First-principles data

Task: estimate the DFT-PBE result for the (11-20) surface plane of gold yttrium sulfide AuYS<sub>2</sub> (P3m1) (8.8 Å thick film).
Answer: electron affinity 3.5 eV

Task: estimate the HSE06@PBE result for the (110) surface of ZrSSe (Imma) (10.7 Å film).
Answer: electron affinity 4.7 eV

Task: estimate the PBEsol+D3 result for a sheet of AlGa3Te2SeS (remark: doubtful).
Answer: electron affinity 4.1 eV

Q: What does DFT-HSE06 give for a nanosheet of ZrPtSe<sub>2</sub>Te<sub>2</sub> (remark: doubtful)?
A: The electron affinity is 4.4 eV.

Task: estimate the DFT-PBE result for the (11-20) surface of GaAl2SbAs2 (P3m1) (8.4 Å film).
Answer: electron affinity 4.1 eV

Task: estimate the DFT-HSE06 result for a nanosheet of GeBi<sub>2</sub>Te<sub>4</sub> (with +1% equibiaxial strain applied in the sheet plane).
Answer: electron affinity 4.3 eV

In experiments on SiO2 (amorphous), the electron affinity is 0.9 eV (300 K, approximate).
Q: What does PBE0@PBE give for the (0001) surface of α-quartz SiO2 (P3221) (7.3 Å film)?
A: The electron affinity is 4.0 eV.

Q: What does HSE03 give for a sheet of Y2Se3 (R-3m) (1 layer)?
A: The electron affinity is 4.5 eV.

Task: estimate the DFT-PBEsol result for the (001) surface of InI (Cmcm) (11.7 Å film).
Answer: electron affinity 3.7 eV

In experiments on Si3N4 (amorphous), the electron affinity is 2.1 eV.
Q: What does RPBE+D3 give for a β-Si<sub>3</sub>N<sub>4</sub>(0001) slab (7.2 Å thick film)?
A: The electron affinity is 3.5 eV.

Q: What does DFT-PBE give for the (110) surface plane of chromatite (CaCrO<sub>4</sub>) (13.0 Å thick film) (remark: doubtful)?
A: The electron affinity is 5.3 eV.

Q: What does DFT-PBE give for an ordered Ge<sub>0.25</sub>Si<sub>0.75</sub>(11-20) slab (P3m1) (H-capped slab of thickness 7.7 Å)?
A: The electron affinity is 3.1 eV.